{"compound": "Co5Mn2Ca", "space_group": "#160", "method": "r²SCAN", "atomic volume [Å³/atom]": 15.5}
{"compound": "Bi3V", "space_group": "#64", "method": "r²SCAN+rVV10", "atomic volume [Å³/atom]": 26.6}
{"compound": "LuUOs4", "space_group": "F-43m", "method": "r²SCAN", "atomic volume [Å³/atom]": 17.6}
{"compound": "Be2CdO3", "space_group": "#36", "method": "r²SCAN", "atomic volume [Å³/atom]": 9.0}